DFT results

* SiO₂(101) (α-cristobalite, 4.9 single silanols/nm²), band of the rock of CH3 bonded to N (mixed with the antisymmetric N-C stretch of CH3 bonded to N; the 3rd highest in wavenumber of 3 such; 6 modes per cell) at the reacting site after the step La-O-H* + Hf(NMe2)4 → La-O-Hf(NMe2)3* + HNMe2 (earlier: LaCp3 binds at O-H and loses Cp as CpH, then H2O replaces the grafted group's Cp with OH, releasing CpH (twice)), A_cell = 1.6 nm²: r²SCAN+rVV10 (remark: such values missed their lab check in r2SCAN+rVV10; other bonds also changed, which the equation doesn't show; the product may have lower forms) harmonic wavenumber of the band's lowest mode 1074 cm-1, harmonic wavenumber of the band's highest mode 1104 cm-1, harmonic wavenumber (as seen by a field normal to the surface) 1076 cm-1, harmonic wavenumber (as seen by a field parallel to the surface) 1081 cm-1